DFT-HSE06 run on baddeleyite-type hafnium oxide, Ba_Hf–W_Hf center, charge -2, spin 1, about C1 symmetry, nucleus: Hf with 7 O at 2.04 to 2.24 Å, 3.35 Å from the atom with the most spin (remark: hardly checked against measurements for such a metal; the isotropic part lacks core polarization) finished: ¹⁷⁷Hf HFC principal value Aii (lowest in magnitude) = 8.39 MHz, intermediate-magnitude principal value of the ¹⁷⁷Hf hyperfine tensor = 8.86 MHz, ¹⁷⁷Hf A-tensor eigenvalue of largest magnitude = 9.39 MHz
DFT-HSE06 run on HZO (Pc), Ga_Hf–V_O center, polar orthorhombic phase, Hf and Zr in alternate (001) planes, charge 0, spin 1/2, on the O site with 2 Hf and 1 Zr at a mean 2.11 Å, about C1 symmetry, nucleus: Hf with 6 O at 2.00 to 2.23 Å, 3.97 Å from the atom with the most spin (remark: this charge is never the stable one; the isotropic part lacks core polarization) finished: ¹⁷⁷Hf HFC principal value Aii (lowest in magnitude) = 7.52 MHz, intermediate-magnitude principal value of the ¹⁷⁷Hf hyperfine tensor = 8.11 MHz, ¹⁷⁷Hf A-tensor eigenvalue of largest magnitude = 14.4 MHz